DFT results

When CdSiAs2 (I-42d) is measured, the formation enthalpy is -74.5 kJ/mol. cadmium silicon arsenide (CdSiAs2) (No. 33) was studied in HSEsol, where its energy of formation equals -0.19 eV per atom.